Computed values

2H-CuAlO2 in P63/mmc, +2.25% shear strain between [1-100] and [0001] / DFT-HSE06 / calculated band gap 3.48 eV
Cr6InSi in Pm-3, -1% biaxial strain in the (001) plane / DFT-PBEsol / calculated band gap 0.00 eV